[PBEsol + harmonic transition-state theory on rescaled r2SCAN geometries and vibrations] one chlorine atom introduced into the amorphous Ti35Si22N43 structure, average over structural realizations, tunnelling omitted (remark: not checked against measurements; a site's energy may be too low, if the glass itself settled; a most stable site has a host atom moved to another place, and a lower one may have been missed; mostly host atoms move at a saddle, so the prefactor is poor; the glass itself settled at a site, which makes this unsure; the chain of hops may not join up in DFT; for H in metallic glasses such barriers are mostly above the measured ones; a learned potential made the glass; may be off by several orders of magnitude): log10 diffusivity (m²/s, 25 °C) = -67.3, log10 diffusivity (m²/s, 100 °C) = -55.2, log10 diffusivity (m²/s, 400 °C) = -33.7
[r2SCAN+rVV10 + harmonic transition-state theory on rescaled r2SCAN geometries and vibrations] trigonal ditungsten carbide (W2C) (P-31m, trigonal), Cl interstitial migration, in the (001) plane, along the fastest axis (remark: not checked against measurements; the barrier for three-dimensional diffusion is at rougher settings; most of the impurity would be trapped at vacancies, so a measured diffusivity would be lower; reaching this path from the most stable site may cost more): log₁₀ D (D in m²/s) at 100 °C = -23.6, log₁₀ D (D in m²/s) at 400 °C = -16.0, log₁₀ D (D in m²/s) at 800 °C = -12.4, diffusion activation energy Q (from the slope of the Arrhenius plot at 400 °C) = 1.28 eV, log₁₀[D₀/(m² s⁻¹)] at 400 °C = -6.4
[RPBE + harmonic transition-state theory on rescaled r2SCAN geometries and vibrations] Au (Fm-3m), N migration by the interstitial mechanism (remark: the same calculation in r2SCAN missed its lab check on diffusivities): log₁₀ D (D in m²/s) at 100 °C = -14.7, log₁₀ D (D in m²/s) at 400 °C = -10.9, log₁₀ D (D in m²/s) at 800 °C = -9.1, diffusion activation energy Q (from the slope of the Arrhenius plot at 400 °C) = 0.63 eV, log₁₀[D₀/(m² s⁻¹)] at 400 °C = -6.2
[r2SCAN + harmonic transition-state theory] hexagonal tungsten carbide (WC) (P-6m2, hexagonal), Cl interstitial migration, Cl on the C site with that C atom displaced, slowest direction (nearly isotropic) (remark: not checked against measurements; the small cell strains the interstitial, raising its energy; the small cell strains the saddle, raising its energy; a lower path may have been missed; most of the impurity would be trapped at vacancies, so a measured diffusivity would be lower): log₁₀ D (D in m²/s) at 100 °C = -73.0, log₁₀ D (D in m²/s) at 400 °C = -43.5, log₁₀ D (D in m²/s) at 800 °C = -29.8, diffusion activation energy Q (from the slope of the Arrhenius plot at 400 °C) = 4.90 eV, log₁₀[D₀/(m² s⁻¹)] at 400 °C = -6.8
[RPBE + harmonic transition-state theory on rescaled r2SCAN geometries and vibrations] WN (Pm-3m), He migration by the interstitial mechanism (remark: not checked against measurements; one saddle of the network is mostly a move of host atoms, with an assumed prefactor; a lower path may have been missed): log₁₀ D (D in m²/s) at 100 °C = -69.9, log₁₀ D (D in m²/s) at 400 °C = -41.2, log₁₀ D (D in m²/s) at 800 °C = -27.9, diffusion activation energy Q (from the slope of the Arrhenius plot at 400 °C) = 4.77 eV, log₁₀[D₀/(m² s⁻¹)] at 400 °C = -5.5
[r2SCAN+rVV10 + harmonic transition-state theory on rescaled r2SCAN geometries and vibrations] IrSi (Pnma), I migration by the interstitial mechanism, at rest I takes a site of Si and pushes that atom out, in the slowest direction, along [100] (remark: not checked against measurements; the lowest interstitial has a host atom off its site, which may take a high barrier to reach; the small cell strains the interstitial, raising its energy; the small cell strains the saddle, raising its energy; one saddle of the network is mostly a move of host atoms, with an assumed prefactor; a lower path may have been missed; most of the impurity would be trapped at vacancies, so a measured diffusivity would be lower; reaching this path from the most stable site may cost more): log₁₀ D (D in m²/s) at 100 °C = -50.3, log₁₀ D (D in m²/s) at 400 °C = -30.7, log₁₀ D (D in m²/s) at 800 °C = -21.8, diffusion activation energy Q (from the slope of the Arrhenius plot at 400 °C) = 3.23 eV, log₁₀[D₀/(m² s⁻¹)] at 400 °C = -6.6
[r2SCAN+rVV10 + harmonic transition-state theory on rescaled r2SCAN geometries and vibrations] tetragonal Ta4N3 (I4/mmm, tetragonal), H interstitial migration, in the (001) plane, along the overall fastest direction, excluding tunneling (remark: not checked against measurements): log₁₀ D (D in m²/s) at 100 °C = -46.4, log₁₀ D (D in m²/s) at 400 °C = -28.1, log₁₀ D (D in m²/s) at 800 °C = -19.7, diffusion activation energy Q (from the slope of the Arrhenius plot at 400 °C) = 3.03 eV, log₁₀[D₀/(m² s⁻¹)] at 400 °C = -5.5
[RPBE + harmonic transition-state theory on rescaled r2SCAN geometries and vibrations] WSi2 (I4/mmm), S migration by the interstitial mechanism, in the fastest direction, within the (001) plane (remark: not checked against measurements; most of the impurity would be trapped at vacancies, so a measured diffusivity would be lower): log₁₀ D (D in m²/s) at 100 °C = -21.2, log₁₀ D (D in m²/s) at 400 °C = -14.6, log₁₀ D (D in m²/s) at 800 °C = -11.5, diffusion activation energy Q (from the slope of the Arrhenius plot at 400 °C) = 1.09 eV, log₁₀[D₀/(m² s⁻¹)] at 400 °C = -6.4
[r2SCAN+rVV10 + harmonic transition-state theory on rescaled r2SCAN geometries and vibrations] tetragonal Nb4N3 (I4/mmm, tetragonal), O interstitial migration, in its stable configuration O displaces N and occupies its site, in the direction of fastest diffusion, which lies in the (001) plane (remark: not checked against measurements; the lowest interstitial has a host atom off its site, which may take a high barrier to reach; in the undisturbed crystal it would dissolve less, bind to vacancies more strongly and perhaps move faster; one saddle of the network is mostly a move of host atoms, with an assumed prefactor; a lower path may have been missed; reaching this path from the most stable site may cost more): log₁₀ D (D in m²/s) at 100 °C = -52.5, log₁₀ D (D in m²/s) at 400 °C = -32.0, log₁₀ D (D in m²/s) at 800 °C = -22.5, diffusion activation energy Q (from the slope of the Arrhenius plot at 400 °C) = 3.41 eV, log₁₀[D₀/(m² s⁻¹)] at 400 °C = -6.5
[PBEsol + harmonic transition-state theory on rescaled r2SCAN geometries and vibrations] orthorhombic molybdenum mononitride (MoN) (Pnma, orthorhombic), He interstitial migration, transport along [001], the axis of lowest mobility (remark: not checked against measurements; most of the impurity would be trapped at vacancies, so a measured diffusivity would be lower): log₁₀ D (D in m²/s) at 100 °C = -27.7, log₁₀ D (D in m²/s) at 400 °C = -18.0, log₁₀ D (D in m²/s) at 800 °C = -13.6, diffusion activation energy Q (from the slope of the Arrhenius plot at 400 °C) = 1.61 eV, log₁₀[D₀/(m² s⁻¹)] at 400 °C = -6.0
[r2SCAN+rVV10 + harmonic transition-state theory on rescaled r2SCAN geometries and vibrations] cubic vanadium carbide (VC) (Fm-3m, cubic), F interstitial migration, in its equilibrium configuration F kicks out a host C atom and occupies its site (remark: not checked against measurements; run without spin, though r2SCAN would give the crystal moments; the small cell strains the saddle, raising its energy; a lower path may have been missed; most of the impurity would be trapped at vacancies, so a measured diffusivity would be lower): log₁₀ D (D in m²/s) at 100 °C = -62.8, log₁₀ D (D in m²/s) at 400 °C = -37.6, log₁₀ D (D in m²/s) at 800 °C = -25.9, diffusion activation energy Q (from the slope of the Arrhenius plot at 400 °C) = 4.19 eV, log₁₀[D₀/(m² s⁻¹)] at 400 °C = -6.2
[PBEsol + harmonic transition-state theory on rescaled r2SCAN geometries and vibrations] Ti3SiC2 (P63/mmc), O migration by the interstitial mechanism, at rest O takes a site of C and pushes that atom out, in the slowest direction, along [001] (remark: not checked against measurements; the lowest interstitial has a host atom off its site, which may take a high barrier to reach; most of the impurity would be trapped at vacancies, so a measured diffusivity would be lower; reaching this path from the most stable site may cost more): log₁₀ D (D in m²/s) at 100 °C = -74.0, log₁₀ D (D in m²/s) at 400 °C = -43.5, log₁₀ D (D in m²/s) at 800 °C = -29.5, diffusion activation energy Q (from the slope of the Arrhenius plot at 400 °C) = 5.03 eV, log₁₀[D₀/(m² s⁻¹)] at 400 °C = -5.9
[r2SCAN+rVV10 + harmonic transition-state theory on rescaled r2SCAN geometries and vibrations] hexagonal Ti2AlC (P6_3/mmc, hexagonal), P interstitial migration, in the (001) plane, along the fastest axis (remark: not checked against measurements; most of the impurity would be trapped at vacancies, so a measured diffusivity would be lower): log₁₀ D (D in m²/s) at 100 °C = -12.1, log₁₀ D (D in m²/s) at 400 °C = -9.5, log₁₀ D (D in m²/s) at 800 °C = -8.2, diffusion activation energy Q (from the slope of the Arrhenius plot at 400 °C) = 0.44 eV, log₁₀[D₀/(m² s⁻¹)] at 400 °C = -6.2
[PBEsol + harmonic transition-state theory on rescaled r2SCAN geometries and vibrations] one carbon atom introduced into the amorphous TaC structure, average over structural realizations, tunnelling omitted (remark: not checked against measurements; the glass itself settled at a site, which makes this unsure; a cell of the glass isn't fully settled; the settled glass's own saddles weren't calculated, which makes the barrier unsure; a most stable site has a host atom moved to another place, and a lower one may have been missed; the chain of hops may not join up in DFT; exchange with the host's own atoms wasn't searched, and may be easier; for H in metallic glasses such barriers are mostly above the measured ones; a learned potential made the glass; may be off by several orders of magnitude): log10 diffusivity (m²/s, 25 °C) = -59.6, log10 diffusivity (m²/s, 100 °C) = -49.0, log10 diffusivity (m²/s, 400 °C) = -30.2
[r2SCAN+rVV10 + harmonic transition-state theory on rescaled r2SCAN geometries and vibrations] tetragonal molybdenum disilicide (MoSi2) (I4/mmm, tetragonal), O interstitial migration, in the (001) plane, along the fastest axis (remark: not checked against measurements): log₁₀ D (D in m²/s) at 100 °C = -18.0, log₁₀ D (D in m²/s) at 400 °C = -12.5, log₁₀ D (D in m²/s) at 800 °C = -10.0, diffusion activation energy Q (from the slope of the Arrhenius plot at 400 °C) = 0.91 eV, log₁₀[D₀/(m² s⁻¹)] at 400 °C = -5.7
[PBEsol + harmonic transition-state theory on rescaled r2SCAN geometries and vibrations] tetragonal tantalum (Ta) (P4_2/mnm, tetragonal), He interstitial migration, along the fastest diffusion direction, nearly isotropic (remark: not checked against measurements): log₁₀ D (D in m²/s) at 100 °C = -12.8, log₁₀ D (D in m²/s) at 400 °C = -10.0, log₁₀ D (D in m²/s) at 800 °C = -8.6, diffusion activation energy Q (from the slope of the Arrhenius plot at 400 °C) = 0.46 eV, log₁₀[D₀/(m² s⁻¹)] at 400 °C = -6.5